compound & symmetry & case & functional & remark & result \\
\hline
amorphous MoO3 with 4.1 OH per nm² (a model of molybdenum's native oxide) & - & reaction SiMe2(NMe2)2 → SiC6H18N2(H)* (in which the surface's O-H bond parts, with what it took from the surface in brackets; SiMe2(NMe2)2 = bis(dimethylamino)dimethylsilane), 1.46 nm² cell & r2SCAN+rVV10 & one patch of a glass that a learned potential made & length of the new N-H bond in the product 1.05 Å \\
gas-phase dissociative electron attachment e⁻ + ZnCl2(OMe2) → ZnCl(OMe2) + Cl⁻ & - & - & r2SCAN-D4//ωB97X-D3(BJ) & not checked against measurements & thermochemical threshold energy at 0 K 1.03 eV \\
gas-phase dissociative electron attachment e⁻ + AlMe(NMe3) → Al(NMe3) + CH3⁻ & - & - & B2GP-PLYP-D3(BJ)//ωB97X-D3(BJ) & not checked against measurements & thermochemical threshold energy at 0 K 2.93 eV \\
ZB Al$_{0.75}$Sc$_{0.25}$N containing silicon dopants on 6.25% of cation sites and compensating cation vacancies at a site fraction of 2.08% & - & unstressed, disorder represented by a single Al$_{32}$Sc$_{12}$Si$_{3}$N$_{48}$ quasirandom cell & HSE06 on r2SCAN+rVV10 geometries & not checked against measurements & energy relative to the wurtzite phase 95.8 meV per formula unit \\
the aqueous cleavage of the Si-N bond of Si(OH)2F-NHSiH3 (a cluster model of silicon nitride) by OH⁻ & - & 3 further explicit waters, etchant at 1 mol/L, associative path & DLPNO-CCSD(T)/CBS//B3LYP-D4 plus ωB97M-V/SMD solvation & this method missed its lab check; ωB97M-V's Si-N barriers are far below those from measured etch rates & Gibbs energy barrier at 25 °C (largest rise from the reactants or any minimum reached first) 54.6 kJ/mol; log10 of the Eyring rate per bond in s⁻¹ (25 °C, 1 mol/L of etchant) 3.2 \\
(111) surface of germanium with every outermost atom terminated by a single chlorine atom & - & etch step (*Ge)3GeCl + H2O(g) → (*Ge)2GeCl(OH) + *GeH (H2O breaking the Ge-Ge back bond), 1.25 nm² supercell & HSE06-D3(BJ)//r2SCAN+rVV10 & r2SCAN+rVV10 missed its lab check on barriers & activation barrier (from the adsorbed state) 2.43 eV; transition-state energy (relative to the separated reactants) 2.30 eV; reverse barrier 1.09 eV; overall barrier (largest rise from any state to a later one) 2.43 eV \\
an O vacancy holding one H in amorphous In-Ga-Zn oxide (In:Ga:Zn = 5:1:6) & - & - & DD-PBE0 & a learned potential made the glass; not checked against measurements & standard deviation over sites of the reaction energy per H of filling the vacancy from H2 gas (charge 0 when empty and +1 when filled, Fermi level at the conduction band minimum) 0.35 eV; standard deviation over sites of the reaction energy per H of filling the vacancy from H2 gas (charge +2 when empty and +1 when filled, Fermi level at the conduction band minimum) 0.47 eV \\
alpha-cristobalite SiO$_{2}$ (101) surface carrying 4.9 × 10¹⁴ single silanols/cm² & - & band of the antisymmetric Si-O stretch of O bonded to two Si (one mode per cell) at the reacting site after the step O-H* + SiPh(OMe)3 → O-SiPh(OMe)2* + MeOH, 1.6 nm² supercell & r2SCAN+rVV10 & the product may have lower forms & mean length of the stretching bonds 1.613 Å; Cartesian force constant between the bond's two atoms (along the bond) 26.7 eV/Å²; share of the named motion in the band 54 % \\
substitutional N on the O site in amorphous In-Ga-O (In:Ga = 2:1) & - & on a threefold O site with Ga (1.86, 1.94 Å) and In (2.26 Å) neighbors in the defect-free host, Fermi energy at the conduction band edge, with respect to ½N$_{2}$ and ½O$_{2}$ & DD-PBE0 & a learned potential made the glass; not checked against measurements, and a related check on crystals missed; one site in one model & formation energy (charge +1) 5.21 eV; formation energy (charge -1) 3.53 eV \\
gaseous Ta(OMe) & - & name: methoxotantalum & binary-encounter-Bethe (BEB) theory on Hartree-Fock orbitals with an ωB97M-V threshold & not checked against measurements; Hartree-Fock's electronic state may differ from DFT's & total electron-impact ionization cross section at 50 eV 9.99 Å²; total electron-impact ionization cross section at 70 eV 10.2 Å²; total electron-impact ionization cross section at 100 eV 9.67 Å²; total electron-impact ionization cross section at 200 eV 7.55 Å²; total electron-impact ionization cross section at 500 eV 4.42 Å²; total electron-impact ionization cross section at 1000 eV 2.68 Å² \\
the reaction CH2CCCCH* + O* → CHCCCCH* + OH* on Mo(110) & - & - & rev-vdW-DF2 & not checked against measurements & reaction energy (each species adsorbed separately) 0.61 eV \\
bare Ru(0001) & - & RuO4 adsorbed on a full inhibitor layer of C6H6 (bound by C6H6 → C6H6*; 2.5 per nm²), 1.57 nm² cell & optB88-vdW//r2SCAN+rVV10 & not checked against measurements & molecular adsorption energy (negative if bound) -1.71 eV \\
a free-standing (01-11) film of 2 cation layers cut from hexagonal (P-3m1) La2O3 & - & indexed on a 3.9 × 3.9 × 6.1 Å cell, bare & one-shot HSE06 on r2SCAN+rVV10 orbitals and geometries & not checked against measurements; the k-mesh can miss a band edge & ionisation energy (mean of both faces) 5.70 eV; electron affinity (mean of both faces) 1.21 eV; calculated band gap (counting any surface states) 4.50 eV \\
H$_{2}$SO$_{4}$-facilitated water attack on cluster-modeled SiO$_{2}$ (Si(OSiH$_{3}$)F$_{2}$-OSiH$_{3}$) with Si-O bond rupture in an aqueous medium & - & explicit solvation by 3 extra waters, 1 molar etchant in preassociated form, associative channel & r2SCAN-D4/SMD//B3LYP-D4 & this method missed its lab check; the change with temperature is unreliable & log10 of the Eyring rate per bond in s⁻¹ (80 °C, 1 mol/L of preassociated etchant) 2.5; log10 of the Eyring rate per bond in s⁻¹ (160 °C, 1 mol/L of preassociated etchant) 2.5 \\
pseudomorphic Ag on Hf(0001) & - & 3 monolayers & r2SCAN+rVV10 & the slab's magnetism may be an artefact & work function 4.35 eV; shortest distance from the first layer to substrate Hf 2.96 Å; magnitude of the top layer's Hirshfeld spin moment per atom 0.00 μB; top layer's d-band centre relative to the Fermi level -4.15 eV \\
hydroxylated α-Al2O3(0001), with 15.3 bridging OH per nm² & - & band of the O-H stretch of OH bonded to two Al (the higher in wavenumber of 2 such; 3 modes per cell) at the reacting site before the step O-H* + MoCl5 → O-MoCl4* + HCl, 1.4 nm² cell & rev-vdW-DF2 & not checked against measurements & infrared intensity (per cell, field normal to the surface) 30 km/mol \\
aqueous cleavage of the B-O bond of [B(OH)F2-OSiH3]⁻ (a cluster model of borosilicate glass) by water (helped by H3PO4) & - & explicit solvation by 3 extra waters, 1 molar etchant, dissociative channel & B3LYP-D4/C-PCM & this method missed its lab check & Gibbs energy rise at 25 °C (between the two points that set ωB97M-V's barrier) 60.4 kJ/mol \\
reaction Ni(CH2CHCH2)Cp(g) + 2 SiH3Cl(g) → NiSi2(s) + 4 C2H2(g) + 3 H2(g) + 2 HCl(g) & - & - & rev-vdW-DF2 & this method missed its lab check, putting depositions too far uphill & electronic reaction energy 8.28 eV; reaction free energy with each gas at 1 bar (200 °C) 3.73 eV; reaction free energy with each gas at 1 bar (300 °C) 2.90 eV; reaction free energy with each gas at 1 bar (400 °C) 2.07 eV \\
monoclinic Ti$_{7}$P$_{4}$ & C2/m, no. 12 & - & RPBE//rev-vdW-DF2 & not checked against measurements & formation energy (from solid Ti and black phosphorus) -1.12 eV/atom \\
F-terminated m-ZrO$_{2}$($\bar{1}$11) (18.0 F nm⁻²) & - & reaction ZrCl* + 3 F* → Zr vacancy + ZrF3Cl(g) at a top Zr atom (originally bonded to already come out onto the surface, 6.4 Å from its site, and has 6 F), surface: rebuilt, cell area: 1.33 nm² & RPBE//r2SCAN+rVV10 & not checked against measurements; the surface has many rebuilt forms, and lower ones may exist; the surface is metastable, as it has a lower form & desorption energy of the etch product 0.81 eV \\
Cl-elimination step SiCl$_{2}$OCH(CH$_{2}$N(CH$_{3}$)$_{2}$)(CH$_{3}$)(ad) → SiClOCH(CH$_{2}$N(CH$_{3}$)$_{2}$)(CH$_{3}$)(ad) + Cl(ad) on the Ni/Si termination of NiSi(111) & - & - & r2SCAN+rVV10//rev-vdW-DF2 & not checked against measurements & reaction energy (each species adsorbed separately) -0.72 eV \\
zinc-blende aluminium arsenide & F$\bar{4}$3m, no. 216 & As vacancy, q = +1, without phonon-carrier scattering & PBEsol (partly with r2SCAN force constants) + T-matrix and Boltzmann transport & the same calculation in r2SCAN missed its lab check on dopants that give free carriers; the defect's scattering is probably a little low; a lower structure may have been missed; this charge state may not be the stable one; rough, as an atom is too loosely held to be harmonic & threshold defect concentration (lowering the lattice thermal conductivity at 300 K by 10%) 8.7e+17 cm⁻³; threshold defect concentration (lowering the lattice thermal conductivity at 300 K by 50%) 1.8e+19 cm⁻³ \\
dissociative attachment process e + CHF$_{2}$Cl → F⁻ + CHFCl in the gas phase & - & - & r2SCAN-D4//ωB97X-D3(BJ) & not checked against measurements & thermochemical threshold energy at 0 K 1.61 eV \\
Si$_{0.5}$Ge$_{0.5}$(100)(2×1) with one Cl per dimer atom & - & etch step (*Ge)GeCl3 → *GeCl + GeCl2(g) (GeCl2 leaving; once the site has reacted with 2 Cl2), initial bonded neighbors of one Ge at the site: Cl 2.17 Å, Cl 2.17 Å, Cl 2.18 Å, Ge 2.57 Å, 1.22 nm² slab cell & RPBE//r2SCAN+rVV10 & not checked against measurements; includes the strain of a crowded layer; one random arrangement of the alloy & reaction energy (to the adsorbed products, before desorption) -1.12 eV \\